{"formula": "Ru_2 on H-terminated Ge(100)-(2×1), one H per dimer atom", "case": "lowest form found, including any reaction with the surface", "xc": "HSE06+D3(BJ)//r2SCAN+rVV10", "remark": "the same calculation in r2SCAN+rVV10 missed its lab check; an atom lies within the surface; it reacts with the surface, and a lower structure may well be missing", "E_b/n relative to isolated adatoms (positive = attractive) [eV]": 0.25}
{"formula": "W(001)/o-Hf₀.₅Zr₀.₅O₂/W(001) heterostructure with excess O at an areal density of 6.0 nm⁻²", "case": "added Al atom (bonded to 3 O at 1.82 to 1.88 Å and 2 W at 2.69 to 2.92 Å; 0.6 Å outside the electrode's outer plane that the polarization points towards) at Al on W's site (0.6 Å outside the electrode's outer plane that the polarization points towards) in a stack", "xc": "r²SCAN", "remark": "one small model of the interface; the stack has a lower, rebuilt form", "Al Bader charge (ground state) [e]": 2.19}
{"formula": "cubic Sc2O3", "sg": "Ia-3", "case": "Al on Sc's site next to a vacancy of Sc, in the lowest form on its migration path", "xc": "HSE", "remark": "a rival form or path lies close; the pair may not be bound; not checked against measurements", "V_rel (q = -3, E_F = VBM) [Å³]": 3.0, "relaxation volume for q = -3, E_F at the CBM [Å³]": -0.9}
{"formula": "HfO₂(1̄11) (monoclinic, hydroxylated, terminal OH 2.3/nm², bridging OH 2.3/nm²)", "case": "band of the bend of OH bonded to two Hf (the highest in wavenumber of 4 such; one mode per cell) at the reacting site after the step O-H* + SiCl4 → O-SiCl3* + HCl, 1.3 nm² cell", "xc": "r2SCAN+rVV10", "remark": "such values missed their lab check in r2SCAN+rVV10; the product may have lower forms", "harmonic vibrational wavenumber ν̃ [cm-1]": 1041, "harmonic freq. (deuterated, H → D) [cm-1]": 760}
{"formula": "monolayer GaSe-type AlSe on a polar monolayer of CuInP2Se6", "case": "√3×√3 on 1×1 cells, rotated by 30°, the polar layer strained to fit, the polar layer's dipole away from GaSe-type AlSe, which lies on its side without the Cu", "xc": "rev-vdW-DF2", "remark": "not checked against measurements", "valence band offset (GaSe-type AlSe's edge minus the polar layer's) [eV]": -0.029, "valence band edge of GaSe-type AlSe relative to the vacuum below the polar layer [eV]": -5.680, "conduction band offset (GaSe-type AlSe's edge minus the polar layer's) [eV]": 1.050, "conduction band edge of GaSe-type AlSe relative to the vacuum below the polar layer [eV]": -3.726}
{"formula": "corundum (Al₂O₃)", "case": "platinum on the aluminum site, net spin 1 μB at charge +2 and 0 μB at charge +1", "xc": "HSE06 + one-dimensional multiphonon theory", "remark": "such values missed their lab check badly, and real capture can be far faster", "hole capture cross-section σ_p at 300 K via direct multiphonon emission, defect charge q = +1 before capture [cm²]": 2.6e-20, "hole capture cross-section σ_p at 150 K via direct multiphonon emission, defect charge q = +1 before capture [cm²]": 1.4e-21, "hole capture cross-section σ_p at 450 K via direct multiphonon emission, defect charge q = +1 before capture [cm²]": 1.7e-19, "C_p (300 K, direct multiphonon capture, defect charge q = +1 before capture) [cm³/s]": 2.1e-13, "activation energy of the hole capture cross section near 300 K for charge state +1 [eV]": 0.12}
{"formula": "first transition state for cleavage of the Si–O bond in the SiO₂ cluster model Si(OH)₂F-OSiH₃ by HF₂⁻ in aqueous solution", "case": "6 further explicit waters, etchant at 1 mol/L, associative path; at this point: Si-F forms", "xc": "ωB97M-V/SMD//B3LYP-D4", "Wiberg bond order (WBO) of the silicon–oxygen bond to the leaving group": 0.73, "IAO partial charge of the central Si [e]": 1.96, "IAO atomic charge on the departing O atom [e]": -1.01, "Si-F Wiberg bond order (forming bond)": 0.17}
{"formula": "amorphous SiO2 with 4.1 OH per nm²", "case": "band of the rock of CH3 bonded to N (mixed with the rock of CH3 bonded to C; rock of CH2 bonded to C and N; the lower in wavenumber of 2 such; 4 modes per cell) at the reacting site before the step (O)2Hf(NEtMe)2* + H2O → (O)2Hf(NEtMe)(OH)* + HNEtMe (earlier: Hf(NEtMe)4 binds at O-H and loses NEtMe as HNEtMe, then the grafted group loses NEtMe as HNEtMe to another O-H), 1.5 nm² cell", "xc": "GGA-PBEsol", "remark": "not checked against measurements; one small patch, and a learned potential made the glass; rough, from few k-points", "infrared intensity per cell, sum of the two in-plane polarizations [km/mol]": 12}
{"formula": "Si₀.₅Ge₀.₅(100)-2×1 with one F saturating the dangling bond of each dimer atom", "case": "etch step F2(g) → F (on a further Ge) + F (on the site's neighbour Si and a further Ge), with the surface's Si-Ge parted (the first reaction of F2 near the Si-Si back bond of (*Si)2SiF2; once the site has reacted with 1 F2), near the site: one Si that starts bonded to Si at 2.33, Ge at 2.39, Ge at 2.39 and Ge at 2.40 Å, 1.22 nm² cell", "xc": "r2SCAN+rVV10", "remark": "this method missed its lab check on barriers; another bond may react more easily; one random arrangement of the alloy", "E_act (adsorbed reactants → TS) [eV]": 0.07, "transition-state energy relative to the separated reactants [eV]": -0.16, "activation energy of the reverse reaction [eV]": 4.83, "overall forward barrier (maximum energy rise between any two states in reaction order) [eV]": 0.07}
{"formula": "scission of surface-bound CCHCHCHCO into surface-bound CHCHCHC and CO on Ir(100)", "xc": "RPBE//rev-vdW-DF2", "forward barrier E_a,fwd, referenced to the adsorbed reactant [eV]": 0.19}
{"formula": "amorphous multicomponent oxide with In, Ga and Zn cations in a mole ratio of 1:1:4", "case": "random O atom, defect-free", "xc": "LAK with a full core hole on r2SCAN geometries", "remark": "such values missed their lab check; a learned potential made the glass", "O K-edge absorption onset averaged over the 3 sites bonded to 2 In and 2 Zn (0.25 Mb threshold, 1 eV broadening, calibrated to the measured ZnO peak) [eV]": 531.61, "O K-edge XAS onset energy averaged over the 3 sites coordinated by 1 In, 2 Ga and 1 Zn (at a cross section of 0.25 Mb, broadened by 1 eV, aligned to the experimental ZnO peak) [eV]": 532.43, "O K-edge XAS onset energy averaged over the 6 sites coordinated by 1 In, 1 Ga and 1 Zn (at a cross section of 0.25 Mb, broadened by 1 eV, aligned to the experimental ZnO peak) [eV]": 531.85, "O K-edge XAS onset energy averaged over the 4 sites coordinated by 1 In, 1 Ga and 2 Zn (at a cross section of 0.25 Mb, broadened by 1 eV, aligned to the experimental ZnO peak) [eV]": 532.07}
{"formula": "perovskite BaZrO₃ supercell of 8 formula units with 1 Zr replaced by In and 1 H added interstitially", "case": "lowest arrangement found, stress-free, space group Pm", "xc": "r2SCAN+rVV10", "remark": "not checked against measurements", "maximum displacement d_max of O from its ideal site [Å]": 0.38, "average H bond length [Å]": 0.973, "min. H bond length [Å]": 0.973, "ECN of H": 1}
{"formula": "4H-SiC", "case": "silicon-on-carbon antisite defect adjacent to vanadium on the silicon site, 4H polytype, charge -1, spin 1, on the quasi-cubic site of C and the quasi-cubic site of Si, about C3v symmetry, nucleus: Si with 4 C at 1.89 to 1.91 Å, 4.33 Å from the atom with the most spin", "xc": "PBEsol on HSE06 geometries", "remark": "the isotropic part lacks core polarization", "isotropic hyperfine interaction with the ²⁹Si nucleus [MHz]": 1.20, "anisotropic ²⁹Si hyperfine constant b (A∥ = a + 2b) [MHz]": 0.10}
{"formula": "interstitial H near the Al₂O₃/Ge(001) interface", "case": "7.0 Å into the Ge from interface 2, the lower (001) face of Ge against Al2O3, bonded to 2 Ge at charge +1, bonded to 1 Ge at charge -1", "xc": "HSE", "remark": "one site in one model; this method missed its lab check; includes rebonding", "configuration-coordinate difference ΔQ between the +1 and -1 charge states [amu^½ Å]": 9.7}
{"formula": "ZrN", "sg": "Fm3̄m, no. 225", "case": "V_Zr–P complex, P next to 1 N, including the vacancy's formation, P taken from P2 gas, removed Zr referred to the pure element", "xc": "PBEsol on rescaled r2SCAN geometries", "remark": "not checked against measurements", "solution energy E_sol excluding zero-point energy [eV]": 5.01, "dissolution energy with r2SCAN zero-point correction [eV]": 5.04}
{"formula": "elementary step AlI₄* → AlI₃* + I* on D0₂₃-type ZrAl₃(110) with Al termination", "xc": "optB88-vdW//rev-vdW-DF2", "remark": "the same calculation in rev-vdW-DF2 missed its lab check; no saddle, as the path falls straight to the products", "ΔE_max of the proposed path vs. adsorbed reactant [eV]": 0.11}